Calculated properties

## zirconium mononitride (ZrN) [Fm-3m, cubic], randomly placed F atoms on N sites, 2.9 defects per 100 lattice sites, i.e. 6% of the N sublattice
DFT-PBEsol results
density: 7.35 g/cm³
volume change from the perfect crystal with as many sites (uncertain by 0.5 points or more): 0.9 %

## amorphous Ga2O3, Ga atom (bonded to 5 O; 3.57 Å from the defect) at an O vacancy holding one H (charge +1; as H on metal; the missing O was bonded to 3 Ga; nearest metals Ga at 1.6 Å, Ga at 2.8 Å, Ga at 3.0 Å, Ga at 3.1 Å and Ga at 3.3 Å)
DFT-r2SCAN results
remark: such values missed their lab check; a learned potential made the glass
quadrupole coupling C_Q of ⁷¹Ga: 10.8 MHz
field-gradient asymmetry η: 0.69

## adsorbed SiH3 on a bare monoclinic HfO2 (-111) surface, adsorbed as the whole molecule, 0.76 per square nanometre
r2SCAN+rVV10 results
shortest bond from adsorbate Si to surface O: 1.65 Å
largest change in Si-H bond length on adsorption: 0.009 Å

## amorphous In-Ga-Zn oxide (In:Ga:Zn = 2:3:1), O atom (bonded to 2 In, 1 Ga and 1 Zn at 1.89 to 2.32 Å), defect-free, quenched sample 7
DFT-r2SCAN results
remark: such values missed their lab check; a learned potential made the glass
quadrupole coupling C_Q of ¹⁷O: 3.41 MHz
field-gradient asymmetry η: 0.57